DFT results

[rev-vdW-DF2] bare Cu(100) surface, ordered monolayer of the amine C4H11N (R-NH2 → RNH2*, R = butyl), surface density 4.51 molecules per nm², 2 in each cell (remark: not every molecule is bonded to the surface): number of gauche defects in the tails = 0 per cell, mean count of surface attachment bonds = 0.5 per molecule, N–Cu adsorption bond length (N of the molecule, Cu of the surface) = 2.10 Å
[rev-vdW-DF2] bare W(110) surface, ordered monolayer of the amine C18H39N (R-NH2 → RNH2*, R = octadecyl), surface density 4.04 molecules per nm², 2 in each cell: number of gauche defects in the tails = 0 per cell, mean count of surface attachment bonds = 1 per molecule, average N–W bond length (molecule–surface) = 2.31 Å
[rev-vdW-DF2] bare Mo(110) surface, ordered monolayer of the phosphonic acid C4H11O3P (R-PO(OH)2 → RPO3H* + ½ H2, R = butyl), surface density 3.58 molecules per nm², 1 in each cell: number of gauche defects in the tails = 0 per cell, mean count of surface attachment bonds = 3 per molecule, average O–Mo bond length (molecule–surface) = 2.24 Å
[rev-vdW-DF2] hydrogen-terminated silicon (111) surface with a single hydrogen atom on every outermost silicon atom, ordered monolayer of the alkyne C6H10 (Si-H* + R-C≡CH → Si-CH=CHR*, R = butyl), surface density 3.91 molecules per nm², 2 in each cell: number of gauche defects in the tails = 0 per cell, mean count of surface attachment bonds = 1 per molecule, average C–Si bond length (molecule–surface) = 1.88 Å
[rev-vdW-DF2] bare Ru(0001) surface, ordered monolayer of the phosphonic acid C12H27O3P (R-PO(OH)2 → RPO3* + H2, R = dodecyl), surface density 3.17 molecules per nm², 1 in each cell: number of gauche defects in the tails = 0 per cell, mean count of surface attachment bonds = 3 per molecule, average O–Ru bond length (molecule–surface) = 2.06 Å
[rev-vdW-DF2] bare (111) surface of Cu₂O, ordered monolayer of the alcohol C18H38O (R-OH → RO* + H*, R = octadecyl, H* on a surface anion), surface density 3.23 molecules per nm², 1 in each cell (remark: a non-stoichiometric surface may be more stable; protons moved, so the layer isn't quite the equation's product; includes a rearrangement of the surface): number of gauche defects in the tails = 0 per cell, mean count of surface attachment bonds = 1 per molecule, O–Cu adsorption bond length (O of the molecule, Cu of the surface) = 1.95 Å
[rev-vdW-DF2] unmodified HfO₂(001) in the monoclinic phase, ordered monolayer of the carboxylic acid C19H38O2 (R-COOH → RCOO* + H*, R = octadecyl, H* on a surface anion), surface density 3.79 molecules per nm², 1 in each cell (remark: includes a rearrangement of the surface): number of gauche defects in the tails = 0 per cell, mean count of surface attachment bonds = 3 per molecule, average O–Hf bond length (molecule–surface) = 2.34 Å
[rev-vdW-DF2] clean (0001) facet of α-phase Al₂O₃, ordered monolayer of the amine C18H39N (R-NH2 → RNH2*, R = octadecyl), surface density 5.11 molecules per nm², 1 in each cell: number of gauche defects in the tails = 0 per cell, mean count of surface attachment bonds = 1 per molecule, N–Al adsorption bond length (N of the molecule, Al of the surface) = 2.03 Å